Calculated properties

Calculations on a neutral In-on-La antisite in La2Pd4InAl3 (space group C222) (30-atom cell) with OFR2 yield a density of electronic states g(E) within roughly 0.4 eV on either side of the Fermi level of 0.587 states/eV per atom.

With PBEsol, we obtain for a neutral vacant Cu site (VCu) (4-fold site) in Sr2IrCu3Ga4 (space group P-4m2) (30-atom supercell) a density of electronic states g(E) within roughly 0.4 eV on either side of the Fermi level of 0.490 states/eV per atom.